Simulation summary

compound  space group  system  method  result
Bi₂Ir₂NbSc  Pmn2₁, orthorhombic  calculated at 300 K  r²SCAN  κ$_{ph}$ ∥ a 9.1 W/m·K; κ$_{ph}$ ∥ b 7.9 W/m·K; lattice thermal conductivity along the c axis 9.1 W/m·K
triclinic Ca$_{2}$Mo$_{3}$O$_{8}$  P$\bar{1}$, triclinic  at 600 kelvin  r²SCAN+U  phonon thermal conductivity 3.8 W/m·K; lattice thermal conductivity without isotope scattering 3.8 W/m·K; κ$_{L}$ at 100 nm grain size 3.1 W/m·K; phonon thermal diffusivity 1.3 mm²/s; heat capacity at constant volume (C$_{v}$) 2.87 MJ/(m³ K); heat-capacity-weighted mean anharmonic linewidth relative to frequency (%) 3.5